Calculated properties

1. orthorhombic Na2ZnGe (No. 63): DFT (r2SCAN) maximum ρλ over the transport axes 606 ×10⁻¹⁶ Ω m²